Simulation summary

[DFT-HSE06] BiIn2Pt9 (space group P4/mmm), neutral Bi-on-In antisite defect (Bi_{In}), 24-atom cell, from the pure elements (remark: doubtful: it includes the strain energy of another functional's geometry): formation enthalpy = 1.48 eV
[HISS] Ti3W4 (100) surface (space group Fmm2), 7.9 Å film (remark: doubtful: it includes the strain energy of another functional's geometry): surface energy = 3.27 J m⁻²
[DFT-HSE06] Co2HfSi2 (space group I4/mmm), La substituting for Hf, 1 in 5: substitutional energy = 0.89 eV
[DFT-r2SCAN] AgGaZn2 (space group R3m): electronic DOS in a window of about ±0.2 eV centered on the Fermi energy = 0.259 states/eV per atom, average vF = 10.47 10⁵ m/s
[DFT-PBEsol] ordered Cs0.6Li0.4Br (space group Imm2), neutral Cs-site vacancy (V_{Cs}) (site 2 of 2), 30-atom cell (remark: doubtful: it relaxed to a cell whose proportions differ from the given one's by over 8%): computed width of the largest electronic gap close to EF = 4.413 eV, computed E_LUMO − E_HOMO = 0.000 eV
[DFT-r2SCAN] Al2Ca2O5 (space group Ima2), Ag on the Al site (Ag_{Al}) (4-fold site), 1 in 8: substitutional energy = 9.56 eV
[HSE03] Co2Sc (10-10) surface (space group P63/mmc), 4.1 Å film (remark: doubtful): electronic DOS in a window of about ±0.2 eV centered on the Fermi energy = 0.277 states/eV per atom
[HSE06+D3(BJ)] TeI4 (space group P-1), neutral I vacancy (site 4 of 4), 30-atom cell, I-rich (remark: doubtful: it includes the strain energy of another functional's geometry): formation enthalpy = 1.75 eV
[DFT-PBEsol] double perovskite La2NiO6Ti (remark: without LO-TO splitting): highest optical phonon frequency at Γ = 686 cm⁻¹
[r2SCAN+rVV10] Sr2Pd4InAs3 (space group C222), Pt substituting for Pd (site 1 of 3), 1 in 12 (remark: doubtful: it includes the strain energy of another functional's geometry): substitutional energy = 0.11 eV
[PBEsol+SOC] MnNiSe2 (10-10) surface (space group P-3m1), 9.4 Å film: magnetization M = 0.78 μ_B/atom
[DFT-PBEsol] SrAuAg (space group Pnma), (110) surface, 4.0 Å film: electronic DOS in a window of about ±0.2 eV centered on the Fermi energy = 0.303 states/eV per atom
[DFT-HSE06] Sc3RhIn3Sn2 (space group P-62m), (10-10) surface, 19.0 Å film: WF = 3.90 eV
[DFT-PBEsol] AuLa5 (space group P4/mmm), Ca on the La site (Ca_{La}) (next to 12 La), 1 in 20: electronic DOS in a window of about ±0.4 eV centered on the Fermi energy = 1.325 states/eV per atom
[DFT-HSE06] Sc6PtTe2 (space group P31m), neutral Pt-on-Te antisite, 27-atom cell, from the pure elements (remark: doubtful: it includes the strain energy of another functional's geometry): formation enthalpy = 0.50 eV
[DFT-PBEsol] PSU (100) surface (space group P4/nmm), 14.8 Å film: electronic DOS in a window of about ±0.2 eV centered on the Fermi energy = 1.755 states/eV per atom, spin polarization ratio near the Fermi energy = 73.89 %, maximum site-projected spin moment = 1.839 μ_B
[mBEEF] Al2TeSSe (space group Cc): E_f = -0.92 eV per atom
[DFT-r2SCAN] ordered Mg0.5Hg0.25Zn0.25Se (100) surface (space group I-42m), 8.9 Å film: E_vac − E_CBM = 4.47 eV
[DFT-HSE06] Sr3In7Ga4 (space group P-1), neutral In vacancy (4-fold site), 28-atom cell: electronic DOS in a window of about ±0.4 eV centered on the Fermi energy = 0.325 states/eV per atom
[DFT-HSE06] ordered Mg0.125Zn0.875Se0.25Te0.75 (space group P1): unit cell dimension a = 4.293 Å, b-axis length = 7.446 Å, unit-cell edge length c = 14.86 Å
[DFT-r2SCAN] Z-phase CrNNb (110) surface, 8.5 Å film: electronic DOS in a window of about ±0.2 eV centered on the Fermi energy = 0.395 states/eV per atom
[WC] CoMoNi2 (100) surface (space group I4/mmm), 8.7 Å film: computed band gap = 0.00 eV
[DFT-PBEsol] Ca2In4O9Sr (space group R32) (remark: doubtful: the cell and its end members may not have kept one structure): mixing energy relative to Sr3In4O9 and Ca3In4O9 in the R32 structure = -2.300 meV atom⁻¹
[DFT-r2SCAN] ordered ZnSn0.5Ge0.5As2 (100) surface (space group I-4), 14.4 Å film: surface energy = 0.90 J m⁻²